First-principles data

At the r²SCAN level, hexagonal CuDy3SiS7 (space group #173) shows a dysprosium phonon band centre of 100 cm⁻¹, a copper phonon band centre of 150 cm⁻¹, a silicon phonon band centre of 399 cm⁻¹ and a sulfur phonon band centre of 258 cm⁻¹. At the r²SCAN level, orthorhombic CaSc2O4 (calcium scandate) (space group #62) shows a calcium phonon band centre of 220 cm⁻¹, a scandium phonon band centre of 290 cm⁻¹ and an oxygen phonon band centre of 411 cm⁻¹. According to r²SCAN+rVV10, rhombohedral GaCdSbTe (space group #160) has a cadmium phonon band centre of 100 cm⁻¹, a gallium phonon band centre of 157 cm⁻¹, an antimony phonon band centre of 123 cm⁻¹ and a tellurium phonon band centre of 112 cm⁻¹. According to r²SCAN, triclinic SrAsO3 (space group #1) has a strontium phonon band centre of 130 cm⁻¹, an arsenic phonon band centre of 274 cm⁻¹ and an oxygen phonon band centre of 423 cm⁻¹. At the r²SCAN level, KSrNb2O6F (space group Immm) shows a potassium phonon band centre of 115 cm⁻¹, a strontium phonon band centre of 129 cm⁻¹, a niobium phonon band centre of 265 cm⁻¹, an oxygen phonon band centre of 416 cm⁻¹ and a fluorine phonon band centre of 264 cm⁻¹. According to r²SCAN+U, triclinic V2Y2O7 (space group #2) has an yttrium phonon band centre of 185 cm⁻¹, a vanadium phonon band centre of 365 cm⁻¹ and an oxygen phonon band centre of 412 cm⁻¹. According to r²SCAN, trigonal kalsilite (AlKSiO4) has a potassium phonon band centre of 118 cm⁻¹, an aluminum phonon band centre of 498 cm⁻¹, a silicon phonon band centre of 605 cm⁻¹ and an oxygen phonon band centre of 495 cm⁻¹. According to r²SCAN, triclinic SrSi7P10 (space group #1) has a strontium phonon band centre of 59 cm⁻¹, a silicon phonon band centre of 351 cm⁻¹ and a phosphorus phonon band centre of 292 cm⁻¹. According to r²SCAN, rhombohedral Pt2KS3 (space group #166) has a potassium phonon band centre of 92 cm⁻¹, a platinum phonon band centre of 129 cm⁻¹ and a sulfur phonon band centre of 297 cm⁻¹. According to r²SCAN+rVV10, monoclinic C6H8CdCl2N2 (space group #11) has a nitrogen phonon band centre of 657 cm⁻¹, a hydrogen phonon band centre of 1705 cm⁻¹, a cadmium phonon band centre of 101 cm⁻¹, a carbon phonon band centre of 863 cm⁻¹ and a chlorine phonon band centre of 146 cm⁻¹. According to r²SCAN+U, Sr2Mn(BO3)2 (space group C2/m) has a strontium phonon band centre of 136 cm⁻¹, a manganese phonon band centre of 194 cm⁻¹, a boron phonon band centre of 894 cm⁻¹ and an oxygen phonon band centre of 458 cm⁻¹. At the r²SCAN+rVV10 level, rock-salt LaAs (space group Fm-3m) shows a lanthanum phonon band centre of 110 cm⁻¹ and an arsenic phonon band centre of 138 cm⁻¹. At the r²SCAN+rVV10 level, monoclinic BeCdTe2 (space group #8) shows a cadmium phonon band centre of 101 cm⁻¹, a beryllium phonon band centre of 402 cm⁻¹ and a tellurium phonon band centre of 113 cm⁻¹. According to r²SCAN, rhombohedral NbBa3NaO6 (space group #167) has a sodium phonon band centre of 203 cm⁻¹, a barium phonon band centre of 106 cm⁻¹, a niobium phonon band centre of 243 cm⁻¹ and an oxygen phonon band centre of 346 cm⁻¹. At the r²SCAN level, monoclinic YNaSiS4 (space group #4) shows a sodium phonon band centre of 107 cm⁻¹, an yttrium phonon band centre of 138 cm⁻¹, a silicon phonon band centre of 402 cm⁻¹ and a sulfur phonon band centre of 241 cm⁻¹. According to r²SCAN, β1-ZnNi has a nickel phonon band centre of 185 cm⁻¹ and a zinc phonon band centre of 182 cm⁻¹. According to r²SCAN, tetragonal AlAgSiS4 (space group #82) has a silver phonon band centre of 73 cm⁻¹, an aluminum phonon band centre of 326 cm⁻¹, a silicon phonon band centre of 389 cm⁻¹ and a sulfur phonon band centre of 263 cm⁻¹. According to r²SCAN+U, Ag2FeScO4 (space group P-3m1) has a silver phonon band centre of 112 cm⁻¹, an iron phonon band centre of 222 cm⁻¹, a scandium phonon band centre of 291 cm⁻¹ and an oxygen phonon band centre of 431 cm⁻¹. According to r²SCAN, monoclinic RhZnY2O6 (space group #14) has a mean phonon frequency of 326 cm⁻¹, a Debye temperature from the mean phonon frequency of 625 K, a largest phonon DOS gap of 11 cm⁻¹, an E_ZPE of 60.6 meV atom⁻¹ and a cV(298 K) of 0.450 J/(g K). According to r²SCAN+rVV10, monoclinic Ba2SiSe2S2 (space group #11) has a barium phonon band centre of 79 cm⁻¹, a silicon phonon band centre of 386 cm⁻¹, a selenium phonon band centre of 137 cm⁻¹ and a sulfur phonon band centre of 208 cm⁻¹. According to r²SCAN, lacroixite (NaAlPO4F) has a sodium phonon band centre of 210 cm⁻¹, an aluminum phonon band centre of 431 cm⁻¹, a phosphorus phonon band centre of 659 cm⁻¹, an oxygen phonon band centre of 542 cm⁻¹ and a fluorine phonon band centre of 385 cm⁻¹. At the r²SCAN level, monoclinic ScBiO4 (space group #13) shows a bismuth phonon band centre of 154 cm⁻¹, a scandium phonon band centre of 268 cm⁻¹ and an oxygen phonon band centre of 416 cm⁻¹. According to r²SCAN+U, monoclinic Ti3O5 (trititanium pentoxide) (space group #12) has a titanium phonon band centre of 289 cm⁻¹ and an oxygen phonon band centre of 434 cm⁻¹. According to r²SCAN+rVV10, orthorhombic Cd2MgSe2S (space group #36) has a magnesium phonon band centre of 255 cm⁻¹, a cadmium phonon band centre of 99 cm⁻¹, a selenium phonon band centre of 146 cm⁻¹ and a sulfur phonon band centre of 241 cm⁻¹.